Computed values

compound; space group; system; theory; remark; result
precursor complex in the gas-phase ligand metathesis of IrHF5 with AlH3 giving IrH2F4 and AlH2F; -; quartet PES; PBE0-D3(BJ)//ωB97X-D3(BJ); "not checked against measurements; strong spin-orbit coupling is left out"; enthalpy at 298 K relative to the separated reactants -281.4 kJ/mol
alpha-quartz SiO2; P3221; Zr on Si's site next to interstitial Na, charge 0, spin 1/2, about C1 symmetry, nucleus: Zr with 4 O at 1.97 to 2.06 Å, part of the defect and with the most spin; r2SCAN on HSE06 geometries; "not checked against measurements; this charge is never the stable one"; quadrupole coupling eQVzz/h of ⁹¹Zr 68.5 MHz
non-crystalline Ga-Zn oxide of metal composition Ga:Zn = 2:1; -; "O atom (bonded to 2 Ga and 1 Zn; 3.82 Å from the defect) at an O vacancy holding one H (charge -1; as H on metal; the missing O was bonded to 3 Ga; nearest metals Ga at 1.7 Å, Ga at 1.8 Å, Ga at 2.2 Å, Zn at 2.9 Å and Ga at 3.1 Å)"; HSE06 on r2SCAN geometries; "such values missed their lab check; a learned potential made the glass; metals trap two of the electrons"; quadrupole coupling C_Q of ¹⁷O 5.45 MHz
zinc-blende AlAs; F-43m; interstitial Zn, in the lowest form on its migration path; PBEsol; "a rival form or path lies close; not checked against measurements"; isotropic principal value of the elastic dipole (positive if it expands the crystal) (charge 0) 5.1 eV
the product complex of the gas-phase ligand exchange AlH(CH3)2 + TiCl4 → AlH(CH3)Cl + Ti(CH3)Cl3; -; singlet; PW6B95-D3(BJ)//ωB97X-D3(BJ); not checked against measurements; enthalpy at 298 K relative to the separated reactants -96.6 kJ/mol
non-crystalline In–Ga–Zn oxide with [In]:[Ga]:[Zn] = 1:4:1; -; "O atom (of a hydroxyl; neighbours Ga at 1.89 Å (which has 5 O), Ga at 1.90 Å (4 O); H at 1.002 Å; 1.0 Å from the defect) at interstitial H (charge -1; as a hydroxyl; nearest metals Ga at 2.3 Å, Ga at 2.4 Å, Ga at 2.6 Å, Ga at 2.7 Å and Ga at 2.8 Å)"; LAK ΔSCF on r2SCAN geometries; "a learned potential made the glass; metals trap two of the electrons, and in HSE06 such forms are almost never as stable as charge +1; includes a lasting rearrangement of the glass; without the cell's charged background, about 0.2 eV higher per unit of positive charge"; core-level O 1s binding-energy shift (relative to its element's mean in the defect-free film) 1.83 eV
clean GaAs(001)-c(4×4)β surface; -; reaction AsH2C(CH3)3(g) → AsHC(CH3)3* + H* (dissociative adsorption) at the two atoms of one dimer (bare As and bare As), site: central dimer of a block, cell area: 1.28 nm²; HSE06-D3(BJ)//r2SCAN+rVV10; "not checked against measurements; other bonds change too"; reaction energy (from the separated reactants to the product) 0.17 eV
aqueous cleavage of the Al-O bond of Al(OH)2(H2O)-OSi(OH)3 (a cluster model of a silicate of Al) by water (helped by NH3); -; 1 M etchant, +3 explicit H2O, hydrolytic cleavage; PBE0-D3(BJ)/SMD//B3LYP-D4; "this method missed its lab check; includes the metal's uptake of water; the metal may hold too few waters; forms with a further bridge, which can be much lower, were left out"; Gibbs energy of the transition state relative to the separated reactants (Al-O breaks and H transfer, 25 °C) 24.0 kJ/mol
adsorbed rhodium cluster of 3 atoms on clean monoclinic ZrO2(-111); -; lowest in energy among the flat-lying isomers; r2SCAN+rVV10; -; "shortest Rh-Rh distance within the cluster 2.55 Å; shortest distance to a surface O atom 2.02 Å; net Bader charge on the cluster 0.07 e; net Hirshfeld spin moment on the cluster 2.7 μB; adhesion energy against the free cluster frozen in this shape (positive if bound) 5.16 eV"
pristine copper (111) substrate; -; Sb atom (bonded to 3 N, and to 2 Cu of the surface) of intact adsorbed Sb(NMe2)3, adsorbed at a surface density of 1.14 × 10¹⁴ per cm²; RPBE ΔSCF on r2SCAN+rVV10 geometries; not checked against measurements; core-level Sb 3d5/2 binding-energy shift (relative to Sb bonded to 3 N in gaseous Sb(NMe2)3, after adding the adsorbate-free surface's work function) -2.02 eV
gas-phase V(N(CH3)2)4 + H -> V(CH3NCH2)(N(CH3)2)3 + H2; -; -; ωB97M-V//ωB97X-D3(BJ); -; "Eckart tunneling factor at the highest transition state (100 °C) 1.9; Eckart tunneling factor at the highest transition state (200 °C) 1.5; Eckart tunneling factor at the highest transition state (300 °C) 1.3; Eckart tunneling factor at the highest transition state (400 °C) 1.2"
non-crystalline In–Ga–Zn oxide with [In]:[Ga]:[Zn] = 5:1:6; -; "O atom (bonded to 2 In and 2 Zn; 2.73 Å from the defect) at an O vacancy with one H 3.7 Å away (charge -1; as H on metal; the missing O was bonded to 2 In and 2 Zn; the metals nearest to the vacant site are Zn at 1.8 Å, In at 2.0 Å, Zn at 2.3 Å, In at 2.7 Å and In at 3.4 Å)"; HSE06 on r2SCAN geometries; "such values missed their lab check; a learned potential made the glass; it may ionize in a larger cell; metals trap two of the electrons, and in HSE06 such forms are almost never as stable as charge +1"; quadrupole coupling C_Q of ¹⁷O -1.96 MHz
Re_2/1T-PtSe2 (monolayer); -; no chemical reaction with the support; rev-vdW-DF2; "the same calculation in r2SCAN+rVV10 missed its lab check; rests on an intact structure that is metastable against reacting with the surface"; energy of the heaped or upright form less the flat-lying form -0.14 eV
zinc-blende InP; -; Nb incorporated on the In sublattice, most favourable atomic arrangement for each defect charge; DD-r2SCAN; -; "relaxation volume (charge +1, Fermi level at the valence band top) -2.3 Å³; relaxation volume (charge +1, Fermi level at the conduction band bottom) 11.8 Å³; slope of the formation energy with tensile biaxial strain in the (001) plane (charge +1, Fermi level at the valence band top, minimum over orientations) 3 meV/%; slope of the formation energy with tensile biaxial strain in the (001) plane (charge +1, Fermi level at the valence band top, maximum over orientations) 22 meV/%; slope of the formation energy with tensile strain under uniaxial stress along [110] (charge +1, Fermi level at the valence band top, minimum over orientations) 1 meV/%; slope of the formation energy with tensile strain under uniaxial stress along [110] (charge +1, Fermi level at the valence band top, maximum over orientations) 11 meV/%"
freestanding (010)-oriented Hf0.5Zr0.5O2 thin film 6 cation layers thick, cut from the ferroelectric orthorhombic Pca2_1 phase; -; polar axis c, Hf and Zr in alternate planes, 2×1 cell, bare, doped with 1 Ge for Hf per 53 Å² cell, dopants in the second cation layer; r2SCAN+rVV10; not checked against measurements; "mean effective coordination number of Ge 4.9; mean bond length of Ge 1.818 Å; mean Bader charge of Ge 2.49 e; mean change in the bond vectors far from the dopants 0.03 Å"
interstitial O near the HfO2/Si(001) interface; -; 0.7 Å into the Si from interface 1, the upper (001) face of Si against HfO2, bonded to 2 Si at charge 0, bonded to 1 Hf + 2 Si at charge -2, Fermi level at the VBM of Si, against O2 molecules; r²SCAN; "one site in one model; not checked against measurements"; "formation energy (charge 0) -4.16 eV; formation energy (charge -2) -1.77 eV"
Rh; Fm-3m, cubic; (111) cleavage through a layer of substitutional La on Rh sites, 4.0 La atoms/nm² (1 per 4 primitive surface cells), charge-neutral supercell, cleaved between atomic layers 2.19 Å apart; r2SCAN+rVV10 on r2SCAN geometries; "the same calculation in r2SCAN missed its lab check; r2SCAN probably overstates the clean faces' magnetism"; "change in the relaxed work of separation per La atom (its segregation energy from the crystal to the new surface, negative if it embrittles) -3.14 eV; relative change in the relaxed work of separation (from the pure crystal's) -37.8 %"
corundum (Al2O3); -; Sn incorporated on the Al sublattice, spin-polarized, total moment 1 μB at charge state 0 and 0 μB at charge state -1; HISS; "one charge is never the lowest (negative U); such values missed their lab check"; "emission width at 0 K (electron capture at charge 0) 0.75 eV; emission width at 0 K (hole capture at charge -1) 0.71 eV"
non-crystalline In–Ga–Zn oxide with [In]:[Ga]:[Zn] = 5:1:3; -; "O atom (bonded to 1 Ga and 2 Zn; 2.87 Å from the defect) at interstitial H (charge -1; as a hydroxyl; nearest metals Zn at 2.5 Å, Zn at 2.8 Å, In at 2.8 Å, In at 2.8 Å and Zn at 2.8 Å)"; LAK on r2SCAN geometries; "such values missed their lab check; a learned potential made the glass; it may ionize in a larger cell; metals trap two of the electrons, and in HSE06 such forms are almost never as stable as charge +1; includes a lasting rearrangement of the glass"; quadrupole coupling C_Q of ¹⁷O 4.57 MHz
CH3N(CH2)CHCH/CoSi2(110) with mixed Co/Si termination; -; -; RPBE//rev-vdW-DF2; the same calculation in rev-vdW-DF2 missed its lab check; formation energy (against CH4(g), NH3(g) and H2(g)) 5.50 eV
unfunctionalized RuAl(110); -; ordered monolayer of the phosphonic acid C4H11O3P (R-PO(OH)2 → RPO3H* + ½ H2, R = butyl); r2SCAN+rVV10 on rev-vdW-DF2 geometries; "this kind of calculation missed its lab check; r2SCAN+rVV10's magnetism here may be an artefact"; packing density with the lowest energy per molecule (out of 3.19 and 3.99) 3.19 molecules/nm²
Al_2/1T-HfS2 (monolayer); -; most stable structure located, not reacted with the substrate; HSE06+D3(BJ)//r2SCAN+rVV10; "the same calculation in r2SCAN+rVV10 missed its lab check; the program warned about an electronic state"; "binding energy per atom against isolated adatoms (positive if bound) -0.04 eV; energy to detach one atom as an isolated adatom -0.09 eV; binding energy per atom against free atoms (positive if bound) 2.35 eV"
amorphous GeS2; -; reaction Ge-S + HBr → Ge-Br + H-S of one molecule with one Ge-S bond, at one 2.21 Å bond picked for a low transition state, with the attacked Ge bonded to 4 S, and the leaving S to 2 Ge at an angle of 99° to the bond; r2SCAN+rVV10; "not checked against measurements; a learned potential made the glass"; energy of the molecule beside the bond before it reacts (relative to the free gas and the empty glass) -0.46 eV
zinc-blende GaP; -; complex of Te incorporated on the P sublattice and Zn incorporated on the Ga sublattice, charge state 0; r²SCAN; -; "Bader charge of P (mean over 3 atoms 2.9 Å from the defect's centre) -0.81 e; Bader charge of Ga (mean over 3 atoms 3.3 Å from the defect's centre) 0.76 e; Bader charge of Ga (mean over 5 atoms 4.0 Å from the defect's centre) 0.80 e; Bader charge of Ga (mean over 3 atoms 4.7 Å from the defect's centre) 0.80 e"